formula & symmetry & case & method & ΔE$_f$ [eV] \\
\hline
Hf5Ru4Zn & P4/mmm & neutral Hf vacancy (site 1 of 3), 40-atom cell, from the pure elements & r²SCAN & 4.45 \\